Calculated properties

1. distorted cubic TaN(100) without adsorbates, surface Ta atom (bonded to 5 N, and to Si of the adsorbate; 0.5 Å below the adsorbate-free surface's top heavy atom) beside intact adsorbed SiF4, θ = 0.65 nm⁻²: RPBE ΔSCF on r2SCAN+rVV10 geometries (remark: its lab check passed, but had no case like this; the thin slab distorts; the surface is metastable, as it has a lower form; partly dissociated, with a bond stretched by over 18%; the slab is probably too thin, so it may be 0.4 eV off) Ta 4f7/2 core-level shift with respect to the substrate line -0.32 eV